First-principles data

## P42/nmc-phase HfO2 whose cation sites are 6.25% Sr and whose O sites are 3.12% vacant, the vacancies compensating the dopant, Hf30Sr2O62 SQS supercell, one configuration, matched to the polar phase's (111) plane at +2% biaxial strain, own lowest-energy orientation
r2SCAN+rVV10 results
remark: not checked against measurements; the tetragonal cell is distorted, and is tetragonal only on average
short lattice constant of the pseudocubic cell: 5.112 Å
intermediate edge length of the pseudocubic cell: 5.114 Å
largest pseudocubic lattice parameter: 5.218 Å

## Mn-substituted m-phase ZrO2 (P21/c) with a Mn cation fraction of 3.12% and a compensating O-vacancy fraction of 1.56%, zero stress, one Zr31MnO63 special quasirandom structure (SQS)
HSE06 hybrid DFT results
remark: not checked against measurements
short lattice constant of the pseudocubic cell: 5.155 Å
intermediate edge length of the pseudocubic cell: 5.189 Å
largest pseudocubic lattice parameter: 5.325 Å

## antipolar orthorhombic (Pbca) Hf0.5Zr0.5O2 doped with 9.38 cat.% Sr, charge-compensated by oxygen vacancies on 4.69% of the O sites, zero stress, one Zr15Hf14Sr3O61 special quasirandom structure (SQS)
r2SCAN meta-GGA results
remark: not checked against measurements
short lattice constant of the pseudocubic cell: 5.064 Å
intermediate edge length of the pseudocubic cell: 5.169 Å
largest pseudocubic lattice parameter: 5.289 Å

## t-phase (P42/nmc) HfO2 with La and Sc dopants on 6.25% and 6.25% of the cation sites and compensating vacancies on 3.12% of the O sublattice, zero stress, one Hf28La2Sc2O62 special quasirandom structure (SQS)
DFT-LDA results
remark: not checked against measurements; the tetragonal cell is distorted, and is tetragonal only on average
short lattice constant of the pseudocubic cell: 5.037 Å
intermediate edge length of the pseudocubic cell: 5.046 Å
largest pseudocubic lattice parameter: 5.105 Å

## polar orthorhombic Hf0.5Zr0.5O2 with Ce substituting for 6.25% of the cations, Hf15Zr15Ce2O64 SQS supercell, one configuration, matched to the polar phase's (111) plane at -3% biaxial strain, own lowest-energy orientation
r2SCAN meta-GGA results
remark: not checked against measurements
short lattice constant of the pseudocubic cell: 5.043 Å
intermediate edge length of the pseudocubic cell: 5.065 Å
largest pseudocubic lattice parameter: 5.210 Å

## tetragonal (P42/nmc) ZrO2 with Y on 6.25% of the cation sites and compensating vacancies on 1.56% of the O sites, clamped to the polar phase's (111) plane at +3% biaxial strain, in its own lowest orientation, one quasi-random Zr30Y2O63 cell
r2SCAN meta-GGA results
remark: not checked against measurements; the tetragonal cell is distorted, and is tetragonal only on average
short lattice constant of the pseudocubic cell: 5.155 Å
intermediate edge length of the pseudocubic cell: 5.186 Å
largest pseudocubic lattice parameter: 5.290 Å

## non-polar orthorhombic (Pbcn) HfO2 with Zr on 25% of the cation sites, with the dopants filling adjacent cation planes in turn, normal to the polar phase's b axis, variable-cell relaxation to zero stress, Hf24Zr8O64 supercell
r2SCAN meta-GGA results
short lattice constant of the pseudocubic cell: 4.924 Å
intermediate edge length of the pseudocubic cell: 5.226 Å
largest pseudocubic lattice parameter: 5.738 Å

## monoclinic ZrO2 of space group P21/c with a cation-site Ce fraction of 12.5%, dopants filling adjacent cation planes in sequence normal to the polar phase's b axis, variable-cell relaxation to zero stress, Zr28Ce4O64 supercell
r2SCAN+rVV10 results
short lattice constant of the pseudocubic cell: 5.179 Å
intermediate edge length of the pseudocubic cell: 5.278 Å
largest pseudocubic lattice parameter: 5.304 Å

## tetragonal (P42/nmc) ZrO2 with Gd on 6.25% of the cation sites and compensating vacancies on 1.56% of the O sites, clamped to the polar phase's (111) plane at +3% biaxial strain, in its own lowest orientation, one quasi-random Zr30Gd2O63 cell
DFT (PBEsol) results
remark: not checked against measurements; the tetragonal cell is distorted, and is tetragonal only on average
short lattice constant of the pseudocubic cell: 5.144 Å
intermediate edge length of the pseudocubic cell: 5.150 Å
largest pseudocubic lattice parameter: 5.257 Å

## silicon-doped o-HfO2 (Pbcn), dopant content 6.25% of cation sites, Hf30Si2O64 SQS supercell, one configuration, matched to the polar phase's (001) plane at 0% biaxial strain, own lowest-energy orientation
r2SCAN+rVV10 results
remark: not checked against measurements
short lattice constant of the pseudocubic cell: 4.988 Å
intermediate edge length of the pseudocubic cell: 5.270 Å
largest pseudocubic lattice parameter: 5.513 Å

## ZrO2:Mg (Pca2₁, 3.12% cation-site substitution, 1.56% of O sites vacant for charge balance), Zr31MgO63 SQS supercell, one configuration, matched to the polar phase's (111) plane at +1% biaxial strain, own lowest-energy orientation
DFT (PBEsol) results
remark: not checked against measurements
short lattice constant of the pseudocubic cell: 5.073 Å
intermediate edge length of the pseudocubic cell: 5.093 Å
largest pseudocubic lattice parameter: 5.273 Å

## antipolar orthorhombic (Pbca) Hf0.5Zr0.5O2 with La on 3.12% of the cation sites, Y on 3.12% of the cation sites and compensating vacancies on 1.56% of the O sites, stress-free, one quasi-random Hf15Zr15LaYO63 cell
r2SCAN meta-GGA results
remark: not checked against measurements
short lattice constant of the pseudocubic cell: 5.044 Å
intermediate edge length of the pseudocubic cell: 5.115 Å
largest pseudocubic lattice parameter: 5.271 Å